First-principles data

compound	space group	case	method	remark	theoretical E<sub>LUMO</sub> − E<sub>HOMO</sub> [eV]
In3B2As4Sb	P1	Ge substituting for As (site 2 of 4), 1 in 16	DFT (PBEsol)	-	0.000
In<sub>4</sub>Se<sub>3</sub>S	P6<sub>3</sub>mc	chlorine substituting for sulfur, 1 out of 6	HSE06+D3(BJ)	doubtful: a missing or small moment may come from starting with too little spin, or none	0.000
In<sub>3</sub>AlSb<sub>4</sub>	C2	neutral vacant aluminum site, 48-atom supercell	HSE06 hybrid DFT	-	0.000
monoclinic Ga<sub>2</sub>S<sub>3</sub>	Cc	germanium substituting for sulfur (site 1 of 3), 1 out of 24	DD-RSH-CAM	-	1.867
AgBC<sub>4</sub>N<sub>4</sub>	P-43m	zirconium substituting for silver, 1 out of 4	HSE06 hybrid DFT	doubtful: the run may have ended in a false, metastable or unconverged electronic or spin state	0.354
TaAs2	C2/m	neutral Ta-on-As antisite (5-fold site), 36-atom cell	HSE06 hybrid DFT	-	0.000
Ga<sub>4</sub>Al<sub>3</sub>P<sub>2</sub>As<sub>5</sub>	R3m	iron substituting for gallium (site 3 of 4), 1 out of 12	r2SCAN meta-GGA	-	0.118
GaAl<sub>2</sub>BP<sub>4</sub>	P3m1	neutral antisite gallium on the phosphorus sublattice (next to 1 B), 32-atom supercell	HSE06 hybrid DFT	-	0.000